Simulation summary

1. six-coordinate site of α-AlF3(01-12), ligand transfer F* + SiCl3(CH3) → Cl* + SiFCl2(CH3), which hands Cl to a top Al atom (originally bonded to 6 F), simulation cell with a 1.92 nm² cross-section parallel to the surface: rev-vdW-DF2//r2SCAN+rVV10 (remark: r2SCAN+rVV10 missed its lab check on barriers; a higher saddle may lie on the way; the barrier may be largely the molecule's release from another site; the saddle may be that of another motion) activation energy from the adsorbed state 0.62 eV, TS energy relative to separated reactants -0.06 eV, energy barrier of the back reaction from the adsorbed products 1.13 eV, overall activation barrier including product desorption (maximum energy increase from any state to a subsequent one) 1.06 eV
2. amorphous Si3N4 with 4.3 F and 4.3 NH per nm², reaction SiMe3(NMe2) → SiMe3* + NMe2* (opening one of the surface's Si-N bonds; SiMe3(NMe2) = (dimethylamino)trimethylsilane), 1.16 nm² cell, gas at 10 Pa: transition-state theory on rev-vdW-DF2//r2SCAN+rVV10 (remark: this method missed its lab check on sticking probabilities; its edge-sharing tetrahedra may be unusually reactive; one patch of a glass that a learned potential made; the saddle covers only part of the step; the slab has a lower form; with estimated vibrations) Arrhenius activation energy Ea with the adsorbed state as initial state, T = 250 °C 1.00 eV, base-10 logarithm of the unimolecular rate constant from the adsorbed state in s⁻¹ at 250 °C 1.0, lg(k_rev/s⁻¹), T = 250 °C 3.3, lg(rf / s⁻¹) per site, reverse reaction excluded, T = 250 °C -7.1
3. the Al vacancy on Al-terminated fluorite AuAl2(111), ideal cut, lowest-energy termination: RPBE (remark: not checked against measurements; this ideal face wouldn't be stable in equilibrium) effective energy of formation at 300 °C with respect to the bulk stoichiometric crystal 0.14 eV
4. gas-phase dissociative electron attachment e⁻ + iPr-amd → CH3CHNC(CH3)NCH(CH3)2 + CH3⁻, parent molecule: the neutral radical of the N,N'-diisopropylacetamidinato ligand: ωB97M-V//ωB97X-D3(BJ) (remark: not checked against measurements) thermochemical onset at 0 K 1.02 eV
5. amorphous In-W-Zn oxide (In:W:Zn = 3:1:2): DFT (r2SCAN) (remark: a learned potential made the glass; not checked against measurements) average coordination number around O atoms 3.24
6. alpha-quartz SiO2 [P3221], P on Si's site, charge 0, spin 1/2, about C2 symmetry, nucleus: Si with 4 O at 1.60 to 1.63 Å, 3.06 Å from the atom with the most spin, mean of 2 alike: DD-PBE0 on HSE06 geometries (remark: this charge is never the stable one) local spin population from Voronoi analysis 0.001 electrons
7. zinc blende Ga0.75Sc0.25N with Al on 8.33% of the cation sites, stress-free, one quasi-random Ga32Sc12Al4N48 cell: DFT (r2SCAN) a-axis length 4.582 Å
8. amorphous InGaZnO4 (cooled at 3 K/ps), Ga atom (with a share of the trapped electrons; neighbours O at 1.82, 1.84 and 1.86 Å; nearest metal Ga at 2.37 Å; 1.73 Å from the defect) at an O vacancy (charge 0; the missing O was bonded to 3 Ga; nearest metals Ga at 1.7 Å, Ga at 1.9 Å, Ga at 2.4 Å, Ga at 2.8 Å and Zn at 3.3 Å): LAK on r2SCAN geometries (remark: such values missed their lab check; a learned potential made the glass) ⁷¹Ga quadrupole coupling constant (C_Q) 13.4 MHz, EFG asymmetry parameter η 0.68
9. the gas-phase dissociation HfF4(NHMe2) → HfF3(NHMe2) + F: ωB97M-V//ωB97X-D3(BJ) (remark: not checked against measurements) bond dissociation energy (BDE) at 0 K 7.06 eV
10. amorphous In-Ga-Zn-O (In:Ga:Zn = 4:1:1), O atom (bonded to 2 In and 1 Ga; 3.25 Å from the defect) at an O vacancy (charge +2; the missing O was bonded to 4 In; nearest metals In at 2.2 Å, In at 2.2 Å, In at 2.7 Å, In at 3.4 Å and In at 3.7 Å): DFT (r2SCAN) (remark: not checked against measurements; a learned potential made the glass; includes a lasting rearrangement of the glass; without the cell's charged background, about 0.2 eV higher per unit of positive charge; with the core hole its sign may differ) initial-state O 1s core-level shift (CLS) from the mean O binding energy in the defect-free film -0.35 eV, ΔEB(O 1s, initial state) with respect to the same site in the defect-free cell -0.51 eV
11. CH3CH(CH2)NC(CH3)NC(CH2)CH2 adsorbate on Cu(111): rev-vdW-DF2 q_Bader(ads) -0.89 e, work function shift on adsorption at 1 adsorbate per 1.41 nm² -0.96 eV, upper end of the adsorbate's harmonic vibrational spectrum 3114 cm^-1
12. CH3CH2OH adsorbed on Rh(111) precovered with 6.0 Cl per nm², 1.01 nm² cell: rev-vdW-DF2 (remark: this method missed its lab check on clean surfaces) energy of adsorption (negative = exothermic) -0.84 eV, adsorption energy difference from the bare surface (positive if weaker) -0.09 eV
13. Ni(CH3N(CH3)CHCH(CH3)O)(dmap) adsorbed on Si-terminated NiSi2(111), dmap: 1-dimethylamino-2-propoxide: rev-vdW-DF2 d(Ni–N) in the adsorbate 2.10 Å, largest C-N bond length inside the adsorbate 1.51 Å, d(Ni–C) in the adsorbate 2.02 Å
14. O3 adsorbate on Ni(111): r2SCAN+rVV10//rev-vdW-DF2 (remark: the same calculation in rev-vdW-DF2 missed its lab check on binding energies; a stray imaginary mode, so a lower structure may lie near; some starts fell apart, so it may be short-lived) Gibbs free energy change on adsorption (harmonic) at 200 °C and 10 Pa -2.45 eV, Gibbs free energy change on adsorption (harmonic) at 300 °C and 10 Pa -2.20 eV, Gibbs free energy change on adsorption (harmonic) at 400 °C and 10 Pa -1.97 eV
15. formation of CH2* and C* from CH2C* on the Si/Ti termination of C54-TiSi2(131) (cell axes ordered a < b < c): r2SCAN+rVV10//rev-vdW-DF2 (remark: not checked against measurements; the surface itself rearranges) energy of reaction with all species adsorbed separately 0.33 eV
16. free-standing HfO2 slab (parent phase: polar orthorhombic Pca21, orientation: (100), cation layers: 6), polar axis along c, under +1.5% biaxial strain, clean surfaces: r2SCAN+rVV10 (remark: not checked against measurements; it may have no barrier to the lower form; only metastable) interlayer spacing between cation layers 1 and 2 (numbered from the surface, averaged over both faces) 2.622 Å, interlayer spacing between cation layers 2 and 3 (numbered from the surface, averaged over both faces) 2.614 Å, interlayer spacing between cation layers 3 and 4 (numbered from the surface, averaged over both faces) 2.605 Å
17. indium antimonide InSb, Mo interstitial (Mo_i): DD-RSH-CAM (remark: a lower state may be missing; a further charge may be stable; this method missed its lab check) max. stable charge state q 1 e, lowest stable charge state 0.00 e
18. BHCl* dissociation to BCl* + H* at the (321) surface of molybdenum: harmonic transition-state theory on rev-vdW-DF2 (remark: this method missed its lab check on barriers) base-10 logarithm of the forward reaction rate constant in s⁻¹ at 200 °C 10.3, base-10 logarithm of the forward reaction rate constant in s⁻¹ at 300 °C 10.7, base-10 logarithm of the forward reaction rate constant in s⁻¹ at 400 °C 11.1, log10 of the reverse rate coefficient in s⁻¹ per surface site at 300 °C, for unit coverages of the reacting species 5.2
19. aluminum nitride AlN, Se substitutional on N (Se_N), 1E20 defects/cc, defect charge +1, free-carrier scattering off: r2SCAN + T-matrix and Boltzmann transport (remark: this method missed its lab check on dopants that give free carriers; the defect's scattering is probably a little low) average phonon-defect scattering rate at 2 THz 1.4 ns⁻¹, average phonon-defect scattering rate at 3 THz 20 ns⁻¹, average phonon-defect scattering rate at 4 THz 300 ns⁻¹, average phonon-defect scattering rate at 6 THz 100 ns⁻¹, average phonon-defect scattering rate at 8 THz 110 ns⁻¹, average phonon-defect scattering rate at 12 THz 140 ns⁻¹
20. amorphous Al2O3 with 7.2 OH per nm², reaction O-H* + Mo(PhEt)2 → O-Mo(PhEt)(PhEt·H)* (Mo(PhEt)2 = bis(ethylbenzene)molybdenum) at a full inhibitor layer of (dimethylamino)trimethylsilane (bound by SiMe3(NMe2) + H* → SiC3H9* + C2H7N; 2.7 per nm²), 1.11 nm² cell: r2SCAN+rVV10 (remark: a spectator ligand has slipped on or left its metal; one patch of a glass that a learned potential made; the slab has a lower form) H–C distance between the reacting atoms in the transition state 1.42 Å, Mo–O distance between the reacting atoms in the transition state 2.19 Å, O–H distance between the reacting atoms in the transition state 1.54 Å, Mo–C distance between the reacting atoms in the transition state 2.15 Å
21. an O vacancy in amorphous In-Ga-Zn oxide (In:Ga:Zn = 2:1:1), 171-atom sample no. 5, Fermi level at the conduction band minimum, against ½O2: DFT (r2SCAN) (remark: a learned potential made the glass; not checked against measurements) ΔEf of the most stable configuration among the sites, q = 0 1.95 eV
22. cubic intermetallic RhAl [Pm-3m, No. 221], Cu substitutional on Al (Cu_Al): PBEsol + defect scattering theory (remark: not checked against measurements; may not be converged with the cell's size) Δρ0/c in the dilute limit 3.53 μΩ cm per at.%
23. Cl-covered Si0.5Ge0.5(100) surface (2×1, 1 Cl on each dimer atom), etch step (*Ge)2(*SiCl)GeCl + Cl2(g) → (*Ge)2GeCl2 + *SiCl2 (Cl2 breaking the Ge-Si dimer bond), attack on the 2.47 Å bond of Ge, initial distances to Cl, Ge, Ge and Si of 2.16, 2.44, 2.45 and 2.47 Å respectively, 1.22 nm² slab cell: r2SCAN+rVV10 (remark: a state is metallic, and so sensitive to the k-mesh; one random arrangement of the alloy) ZPE(TS) − ZPE(adsorbed reactant) -0.02 eV, ZPE correction to the transition-state energy relative to the separated reactants -0.01 eV
24. gaseous NbCp(CO)4, p = 10 Pa, p(N2) = 100 Pa: unimolecular rate theory on CCSD(T)//PBE0-D3(BJ) (remark: the same calculation in ωB97M-V missed its lab check on main-group rates; the fastest channel needs a change of spin, so may be far slower; a ground state's spin is unsure) log10(k_max / s⁻¹) for total one-step unimolecular decomposition at 100 °C, with k_max an upper bound -5.7, log10(k_max / s⁻¹) for total one-step unimolecular decomposition at 200 °C, with k_max an upper bound -0.1, log10(k_max / s⁻¹) for total one-step unimolecular decomposition at 300 °C, with k_max an upper bound 3.4, log10(k_max / s⁻¹) for total one-step unimolecular decomposition at 400 °C, with k_max an upper bound 5.3, T at which k_uni,max = 0.01 s⁻¹ (upper bound, all one-step unimolecular decomposition channels) 160 °C